First-principles data

When MgCO₃ (space group R-3c) (temperature: 300, mass of: Mg, mass: 50.9) is calculated with Boltzmann equation in PET-MAD, on a structure that the potential relaxed and DFT didn't, with Mg's mass set to 50.9, the wave-like tunneling fraction of κL at 300 K from the Boltzmann transport equation with a machine learning potential and one element's atomic mass altered is 3.00 %, the four-phonon scattering fraction for heat-carrying phonons at 300 K (BTE, MLIP, one element's mass changed) is 9.0 %, the phonon mean free path at 50% cumulative lattice thermal conductivity at 300 K (BTE, machine-learning potential, one element's mass changed) is 16.1 nm, the lattice thermal conductivity along the a axis at 300 K from the Boltzmann transport equation using a machine learning interatomic potential, with the mass of one element altered is 10.46 W/m-K, the b-axis lattice thermal conductivity κ_lat at 300 K with mass substitution on one element (machine-learned interatomic potential, phonon BTE) is 10.46 W/m-K and the lattice thermal conductivity along the c axis at 300 K (BTE, machine-learning potential) with the atomic mass of one element changed is 10.80 W/m-K.